Calculated properties

Formula & Space group & System & Functional & Remark & Result \\
\hline
MoCl$_5$ on a (2×1)-O overlayer at threefold hollows on W(110), θ_O = 1/2 ML & - & coverage 0.88 per nm², intact & r²SCAN+rVV10 & not checked against measurements; at best metastable, as a reacted form is lower in r2SCAN+rVV10 & adsorption energy, defined as E(adsorbate/surface) − E(surface) − E(free adsorbate) -2.44 eV \\
MeOH adsorbed on bare InP(110) & - & coverage 0.68 per nm², intact & HSE06-D3//r²SCAN+rVV10 & the same calculation in r2SCAN+rVV10 missed its lab check & adsorption energy, defined as E(adsorbate/surface) − E(surface) − E(free adsorbate) -0.99 eV \\
titanium-doped Hf$_{0.5}$Zr$_{0.5}$O$_2$, monoclinic P21/c polymorph, 12.5% cation-site doping & - & clamped to the polar phase's (111) plane at 0% biaxial strain, in its own lowest orientation, one quasi-random Hf14Zr14Ti4O64 cell & DFT-LDA & not checked against measurements & min(a$_{pc}$, b$_{pc}$, c$_{pc}$) 4.996 Å; intermediate pseudocubic lattice parameter 5.096 Å; longest pseudocubic axis 5.316 Å \\
the gas-phase reaction GaH2(OH) → GaH(OH) + H & - & - & r²SCAN-D4//PBE0-D3(BJ) & not checked against measurements & bond dissociation enthalpy (BDE) at 298 K 318.9 kJ mol⁻¹ \\
AlRu & Pm$\bar{3}$m & random distribution of interstitial carbon, 2.8 per 100 lattice sites & r²SCAN on PBEsol geometries & - & rough proportion of the projected density of states (PDOS) at the Fermi energy due to ruthenium 100 %; rough proportion of the projected density of states (PDOS) at the Fermi energy due to aluminum 0.0 %; rough proportion of the projected density of states (PDOS) at the Fermi energy due to carbon 0.0 % \\
dipolar dissociation (DD) channel e⁻ + InCl(NH$_2$) → Cl⁻ + [In(NH$_2$)]⁺ + e⁻ (gas phase) & - & - & PBE0-D3(BJ)//ωB97X-D3(BJ) & not checked against measurements & thermodynamic energy threshold E$_{thr}$ at 0 K 6.64 eV \\
*Mo(NH$_2$)(HF)F$_2$ → *Mo(NH$_2$)F$_2$ + *HF on β-Mo$_2$N(001) (Mo/N-terminated) & - & - & harmonic transition-state theory on rev-vdW-DF2 & this method missed its lab check on barriers & log10(k$_1$/s⁻¹), forward step, T = 200 °C 10.8; log10(k$_1$/s⁻¹), forward step, T = 300 °C 11.1; log10(k$_1$/s⁻¹), forward step, T = 400 °C 11.4; log10 of the backward rate constant in site⁻¹ s⁻¹ at 300 °C and unit coverages 9.1 \\
diffusion of the Ni vacancy along the (011) twin boundary in MnP-type NiSi & - & - & GGA-PBEsol & not checked against measurements & activation energy for migration along [100] 2.01 eV; activation energy for migration along [01$\bar{1}$] 1.91 eV; minimum migration barrier over directions, relative to the bulk value -0.10 eV; migration barrier in the easiest direction minus the bulk's, plus the segregation energy -0.36 eV \\